Computed values

Task: estimate the r2SCAN meta-GGA result for La12SnSi5 (space group Immm).
Answer: zz component of the Sn electric-field-gradient tensor in its principal axis system 10.4 ×10²¹ V/m² and asymmetry parameter of the electric field gradient at Sn 0.24

Task: estimate the r2SCAN meta-GGA result for NiIrGa2 (space group P4/mmm).
Answer: zz component of the Ir electric-field-gradient tensor in its principal axis system 3.88 ×10²¹ V/m² and asymmetry parameter of the electric field gradient at Ir 0.00

Task: estimate the r2SCAN meta-GGA result for Sc4AuC2P (space group P-6m2).
Answer: zz component of the Au electric-field-gradient tensor in its principal axis system 27.2 ×10²¹ V/m², asymmetry parameter of the electric field gradient at Au 0.00, Au quadrupolar coupling magnitude 359 MHz and highest Au NQR frequency 180 MHz

Task: estimate the r2SCAN+rVV10 result for KCdAuS2 (space group P2/c).
Answer: zz component of the Au electric-field-gradient tensor in its principal axis system -56.1 ×10²¹ V/m², asymmetry parameter of the electric field gradient at Au 0.18, Au quadrupolar coupling magnitude 742 MHz and highest Au NQR frequency 373 MHz

Q: What does r2SCAN+rVV10 give for Sr2HgP2 (space group Cmc21)?
A: The zz component of the Hg electric-field-gradient tensor in its principal axis system is 17.2 ×10²¹ V/m², the asymmetry parameter of the electric field gradient at Hg is 0.75, the Hg quadrupolar coupling magnitude is 161 MHz and the highest Hg NQR frequency is 87.4 MHz.

Q: What does r2SCAN+rVV10 give for NaHgGaBr4 (space group C2/m)?
A: The zz component of the Hg electric-field-gradient tensor in its principal axis system is -2.33 ×10²¹ V/m² and the asymmetry parameter of the electric field gradient at Hg is 0.20.

Q: What does r2SCAN meta-GGA give for Tm5Ir2 (space group C2/c)?
A: The zz component of the Ir electric-field-gradient tensor in its principal axis system is 20.4 ×10²¹ V/m², the asymmetry parameter of the electric field gradient at Ir is 0.46, the Ir quadrupolar coupling magnitude is 402 MHz and the highest Ir NQR frequency is 208 MHz.

Task: estimate the r2SCAN+rVV10 result for PtAu2Bi6 (space group P-31m).
Answer: zz component of the Au electric-field-gradient tensor in its principal axis system -2.58 ×10²¹ V/m², asymmetry parameter of the electric field gradient at Au 0.00, Au quadrupolar coupling magnitude 34.1 MHz, highest Au NQR frequency 17.0 MHz and asymmetry parameter of the electric field gradient at Bi 0.05

Task: estimate the r2SCAN meta-GGA result for La2Au (space group C2/m).
Answer: zz component of the Au electric-field-gradient tensor in its principal axis system 22.1 ×10²¹ V/m², asymmetry parameter of the electric field gradient at Au 0.43, Au quadrupolar coupling magnitude 292 MHz and highest Au NQR frequency 150 MHz

Task: estimate the r2SCAN meta-GGA result for Ni6Rh5Pt (space group Immm).
Answer: zz component of the Pt electric-field-gradient tensor in its principal axis system 2.99 ×10²¹ V/m² and asymmetry parameter of the electric field gradient at Pt 0.49

Task: estimate the r2SCAN+U result for BaFe2IrO6(O2) (space group C2/m).
Answer: zz component of the Ir electric-field-gradient tensor in its principal axis system -10.8 ×10²¹ V/m², asymmetry parameter of the electric field gradient at Ir 0.78, Ir quadrupolar coupling magnitude 213 MHz and highest Ir NQR frequency 117 MHz

Q: What does r2SCAN meta-GGA give for Y3IrPtAgIn3 (space group P-6)?
A: The zz component of the Pt electric-field-gradient tensor in its principal axis system is 39.3 ×10²¹ V/m² and the asymmetry parameter of the electric field gradient at Pt is 0.00.